First-principles data

At the r2SCAN+rVV10 level, monoclinic Cs3ScNp2Se6 (C2/m, #12) shows a net spin moment of 0.67 μB/atom. At the r2SCAN+rVV10 level, orthorhombic CsPtO2 (Cmcm, #63) shows a net spin moment of 0.00 μB/atom. According to r2SCAN+rVV10, Hg2UCl5 (I4/mmm) has a net spin moment of 0.20 μB/atom. According to r2SCAN meta-GGA, La6CoRu (R-3) has a net spin moment of 0.00 μB/atom. At the r2SCAN meta-GGA level, EuMo2Ge2N (P4/mmm) shows a net spin moment of 1.07 μB/atom. At the r2SCAN meta-GGA level, monoclinic V6MoCr3 (P21/m, #11) shows a net spin moment of 0.00 μB/atom. At the r2SCAN+U level, CuFe2Ti3(PO4)6 (P1) shows a net spin moment of 0.19 μB/atom. At the r2SCAN+U level, monoclinic Na2InUBr8 (P2/m, #10) shows a net spin moment of 0.25 μB/atom.